Simulation summary

A neutral Cd vacancy in CdZn3S2Se2 in P3m1 (32-atom cell) was studied in DFT (LDA) (remark: doubtful), where its M_tot per cell equals 0.131 Bohr magnetons and its largest local magnetic moment (spin contribution) equals 0.023 Bohr magnetons.